{"formula": "TiCuAl", "sg": "P-6m2", "case": "(11-20) surface, 4.2 Å film", "xc": "HSEsol", "work function [eV]": 4.32}
{"formula": "TaCrN", "sg": "P31m", "case": "(10-10) surface, 17.5 Å film", "xc": "HSE06", "remark": "doubtful: a missing or small moment may come from starting with too little spin, or none", "work function [eV]": 4.09}
{"formula": "CuYbAs2", "sg": "P4/nmm, No. 129", "case": "(100) surface, slab thickness = 9.7 Å", "xc": "HSEsol", "work function [eV]": 4.52}
{"formula": "GaIrRuCr", "case": "(110) slab, thickness of about 10 Å, with substitution of the outermost Cr by Mo", "xc": "PBEsol", "work function [eV]": 4.82}